Relaxed structures from a DFT study of Ga on Si's site next to Pt on Si's site in Si (Fd-3m)

They can include metastable forms and reference structures, such as a clean host or a free molecule. Learned potentials proposed many of the starting structures, and made any amorphous part.

A periodic cell (GaPtSi254, charge -1), relaxed in r2SCAN:
256
Lattice="-10.8885 10.8885 10.8885 10.8885 -10.8885 10.8885 10.8885 10.8885 -10.8885" pbc="T T T"
Si 9.528 9.525 -9.526
Si 8.169 10.89 -8.165
Si 14.967 6.804 -6.804
Si 6.805 9.534 -6.802
Si 10.885 5.438 -5.439
Si 8.164 8.167 -5.448
Si 13.608 8.166 -5.445
Si 5.479 10.926 -5.432
Si 9.523 4.079 -4.073
Si 14.963 4.079 -4.079
Si 6.788 6.814 -4.094
Si 12.247 6.805 -4.084
Si 9.527 9.526 -4.085
Si 6.835 12.272 -4.078
Si 4.09 14.985 -4.078
Si 5.428 8.194 -2.75
Si 5.437 2.735 -2.73
Si 10.884 2.716 -2.704
Si 16.329 2.72 -2.719
Si 13.607 5.446 -2.721
Si 8.153 5.451 -2.73
Si 10.886 8.166 -2.723
Si 2.738 10.906 -2.724
Si 8.173 10.89 -2.719
Si 5.448 13.615 -2.721
Si 2.721 16.338 -2.722
Si 4.082 1.367 -1.365
Si 14.972 1.364 -1.353
Si 6.803 4.084 -1.363
Si 12.25 4.087 -1.357
Si 17.691 4.083 -1.359
Si 4.073 6.815 -1.393
Si 9.521 6.806 -1.365
Si 6.801 9.525 -1.37
Si 4.08 12.262 -1.355
Si 4.078 17.696 -1.36
Si 9.543 1.345 -1.323
Si 0.001 -0.002 0.004
Si 5.441 0.004 -0.001
Si 16.329 0.006 0.014
Si 2.719 2.726 -0.004
Si 8.165 2.723 0.005
Si 13.614 2.729 0.005
Si 10.884 5.446 -0.001
Si 5.434 5.454 -0.019
Si 2.719 8.169 -0.016
Si 8.162 8.169 -0.004
Si 5.441 10.887 -0.006
Si 2.718 13.616 0.002
Si 8.163 13.602 -0.002
Si 5.434 16.331 -0.001
Si 10.904 -0.016 0.06
Si 4.081 -1.358 1.362
Si 14.964 -1.324 1.41
Si 1.362 1.364 1.361
Si 6.805 1.358 1.364
Si 12.293 1.361 1.398
Si 17.706 1.371 1.361
Si -1.354 4.091 1.36
Si 4.083 4.089 1.353
Si 9.53 4.083 1.364
Si 14.981 4.096 1.36
Si 1.364 6.81 1.353
Si 6.799 6.805 1.353
Si 12.246 6.807 1.362
Si 4.078 9.524 1.353
Si 9.524 9.526 1.361
Si 1.356 12.246 1.355
Si 6.797 12.242 1.36
Si 4.073 14.971 1.365
Si 1.359 17.687 1.356
Si 2.721 0.003 2.724
Si 8.165 -0.012 2.717
Si 0.003 2.727 2.723
Si 5.443 2.725 2.718
Si 10.9 2.722 2.717
Si 16.408 2.797 2.713
Si 2.723 5.448 2.718
Si 8.163 5.445 2.718
Si 13.612 5.449 2.722
Si -2.689 5.479 2.721
Si 0.01 8.177 2.717
Si 5.44 8.165 2.718
Si 10.885 8.167 2.724
Si -2.719 10.89 2.719
Si 2.711 10.878 2.717
Si 8.161 10.885 2.723
Si -0.002 13.607 2.719
Si 5.409 13.577 2.721
Si 2.717 16.332 2.726
Si -0.002 19.049 2.721
Si 10.759 -2.832 2.837
Si 13.721 0.129 2.836
Pt 12.201 -1.312 3.813
Si 1.36 -1.362 4.081
Si 6.803 -1.367 4.083
Si 9.56 1.327 4.065
Si -1.357 1.365 4.083
Si 4.082 1.367 4.084
Si 15.093 1.473 4.096
Si -4.033 4.134 4.086
Si 1.364 4.089 4.085
Si 6.816 4.072 4.081
Si 12.255 4.085 4.083
Si -1.34 6.828 4.087
Si 4.086 6.802 4.084
Si 9.521 6.806 4.084
Si -4.079 9.531 4.086
Si 1.361 9.527 4.087
Si 6.799 9.524 4.085
Si 4.06 12.228 4.087
Si 9.522 12.245 4.083
Si -1.363 12.251 4.086
Si 6.753 14.921 4.086
Si 1.356 14.967 4.086
Si -1.363 17.688 4.084
Si 10.976 -0.089 5.342
Si 16.307 -5.419 5.421
Si 8.15 -2.746 5.442
Ga 13.558 -2.67 5.403
Si 0 0.001 5.444
Si 5.443 -0.001 5.439
Si -2.701 2.742 5.446
Si 2.723 2.728 5.449
Si 8.188 2.699 5.433
Si 13.633 2.737 5.442
Si 5.45 5.438 5.446
Si 10.889 5.444 5.439
Si -5.435 5.455 5.445
Si 0.011 5.456 5.45
Si -2.715 8.174 5.45
Si 2.724 8.164 5.45
Si 8.159 8.165 5.449
Si -5.439 10.892 5.449
Si 5.432 10.877 5.45
Si -2.727 13.615 5.445
Si 2.714 13.603 5.45
Si 8.146 13.589 5.446
Si 5.432 16.323 5.445
Si -0.001 10.889 5.45
Si 14.962 -6.788 6.794
Si 6.791 -4.091 6.811
Si 12.192 -4.084 6.779
Si 4.081 -1.361 6.801
Si 9.562 -1.382 6.753
Si 14.972 -1.305 6.779
Si 12.269 1.325 6.752
Si 1.361 1.363 6.806
Si 6.814 1.355 6.797
Si -1.348 4.095 6.81
Si 4.084 4.089 6.815
Si 9.533 4.074 6.797
Si -4.079 6.813 6.809
Si 1.366 6.811 6.819
Si 6.799 6.804 6.815
Si 12.249 6.806 6.801
Si -6.806 9.529 6.805
Si -1.359 9.532 6.818
Si 4.077 9.522 6.819
Si 9.525 9.527 6.806
Si 1.356 12.246 6.818
Si 6.793 12.236 6.81
Si -4.08 12.253 6.815
Si 13.582 -5.428 8.138
Si 8.19 -0.014 8.13
Si 10.902 2.697 8.13
Si 8.161 -5.449 8.168
Si 5.438 -2.722 8.166
Si 10.87 -2.739 8.164
Si 2.721 -0.003 8.162
Si 0.003 2.726 8.171
Si 5.451 2.719 8.161
Si -2.72 5.447 8.169
Si 8.169 5.437 8.161
Si 2.724 5.453 8.186
Si -5.447 8.17 8.168
Si 0.003 8.171 8.183
Si 5.435 8.163 8.186
Si 10.891 8.167 8.162
Si -8.167 10.89 8.166
Si -2.716 10.893 8.184
Si 2.717 10.885 8.183
Si 8.163 10.885 8.171
Si 12.251 -6.801 9.519
Si 4.08 -4.079 9.528
Si 9.515 -4.081 9.534
Si 1.36 -1.361 9.527
Si 6.818 -1.361 9.509
Si 12.25 -1.363 9.502
Si -1.357 1.358 9.53
Si 4.086 1.356 9.519
Si 9.535 1.353 9.504
Si -4.084 4.085 9.53
Si 1.359 4.085 9.537
Si 6.804 4.084 9.527
Si 12.248 4.07 9.509
Si -1.364 6.804 9.535
Si 9.532 6.802 9.519
Si -9.528 9.528 9.527
Si -4.087 9.526 9.532
Si 6.803 9.529 9.537
Si 4.067 6.821 9.567
Si 1.36 9.528 9.557
Si 8.175 -8.163 10.886
Si 5.446 -5.434 10.887
Si 10.89 -5.442 10.882
Si 2.72 -2.72 10.891
Si 8.161 -2.719 10.89
Si 0.002 -0.001 10.892
Si 5.453 -0.001 10.877
Si 10.893 -0.005 10.872
Si 2.725 2.713 10.88
Si 8.173 2.715 10.874
Si -0.006 5.448 10.903
Si 5.444 5.444 10.895
Si 10.889 5.434 10.877
Si -8.169 8.168 10.891
Si -2.73 8.163 10.893
Si 8.175 8.163 10.88
Si 2.704 8.184 10.95
Si 4.089 -1.359 12.245
Si 9.531 -1.357 12.243
Si 6.81 1.361 12.243
Si -1.372 4.071 12.249
Si 4.077 4.072 12.241
Si 9.527 4.078 12.243
Si -4.096 6.795 12.249
Si 6.816 6.811 12.241
Si 6.806 -4.074 12.253
Si 1.363 1.36 12.251
Si 1.323 6.813 12.299
Si -1.362 9.484 12.286
Si 5.445 -2.717 13.614
Si 2.728 0.001 13.61
Si -0.002 2.719 13.612
Si 5.446 2.723 13.606
Si -2.798 5.369 13.602
Si 2.717 5.431 13.595
Si 8.165 5.442 13.606
Si -5.449 8.164 13.61
Si 5.457 8.171 13.595
Si 4.068 6.82 14.91
Si 4.084 -4.079 14.972
Si 1.361 -1.36 14.969
Si 4.088 1.362 14.973
Si 1.354 4.083 14.975
Si 6.797 4.091 14.972
Si -1.474 6.683 14.984
Si 2.722 -2.72 16.332
Si -0.001 0 16.332
Si 2.721 2.724 16.329
Si -0.038 5.409 16.345
Si 1.362 1.361 17.692
Si -1.384 4.053 17.699
Si -0.002 2.714 19.057
Si -1.358 1.357 20.418
